Computed values

crystal  symmetry  case  theory  remark  surface energy [J/m2]
CoNiGeSi(010) surface  P21/m  9.7 Å slab  RPBE  doubtful: it includes the strain energy of another functional's geometry  1.70
FeNiTe2(11-20) surface  P-3m1  3.9 Å slab  PBE+rVV10L  doubtful: it includes the strain energy of another functional's geometry  0.41